First-principles data

Crystal; Space group; System; Method; Remark; Result
(010) monoclinic Ge5S2SeTe2 surface; Cm; 7.9 Å thick film; GGA-PBEsol; -; E_vac − E_VBM 4.8 eV
monoclinic Zr7TaC4N4; Pm; neutral carbon vacancy (V_C) (site 3 of 4), 32-atom supercell, referenced to the pure elements; r²SCAN; -; E_f 0.8 eV
Cs3H2F; Immm; (001) surface, 13.0 Å film; HSE; -; "z_max − z_min of the slab's atomic positions 10.84 Å; smallest interatomic separation 2.922 Å"
MgCoO3; R-3; (0001) surface, 4.5 Å film; r²SCAN; -; surface energy 1.2 J/m²
cubic MgTiNi4; F-43m; copper-on-nickel substitution (Cu_Ni), 1 in every 16 substituted; r2SCAN+rVV10; -; electronic density of states near the Fermi level (within about 0.4 eV) 0.785 states/eV per atom
(010) tetragonal Ta4NbGe3 surface; I4/mcm; 10.1 Å thick film; HSE; -; E_vac − E_F 4.5 eV
monoclinic Y6CuSe3S2; C2/m; nitrogen-on-sulfur substitution (N_S), 1 in every 8 substituted; r²SCAN; -; substitution energy E_sub 1.7 eV
(11-20) trigonal GaAl3As3Sb surface; P3m1; 6.1 Å thick film; MS-PBEl; -; electron affinity 4.4 eV
(0001) hexagonal VSn2 surface; P6422; 4.9 Å thick film; GGA-PBEsol; -; computed band-gap energy 0.0 eV
Zr3Ru2Si4; C2/m; (010) surface, 4.0 Å film; HSE12; doubtful: it includes the strain energy of another functional's geometry; surface energy 2.2 J/m²
(110) cubic Cs2RbGaF6 surface; Fm-3m; 12.9 Å thick film; rev-vdW-DF2; -; electron affinity 2.1 eV
monoclinic Al6P5Sb; C2; -; HISS; -; computed minimum vertical band gap 2.122 eV
Zr2TaSi2; P4/mbm; -; GGA-PBEsol; -; electronic density of states near the Fermi level (within about 0.2 eV) 0.411 states/eV per atom
(110) tetragonal Sc4PdIn3 surface; P4/mmm; 11.6 Å thick film; r²SCAN; -; electronic density of states near the Fermi level (within about 0.2 eV) 0.706 states/eV per atom
(110) half-Heusler ZrIrAs surface; -; 4.3 Å thick film; HSE; doubtful: it includes the strain energy of another functional's geometry; surface energy 1.8 J/m²
(001) tetragonal Pt4Cu5 surface; I4/mmm; 5.7 Å thick film; HSE; doubtful: it includes the strain energy of another functional's geometry; surface energy 1.8 J/m²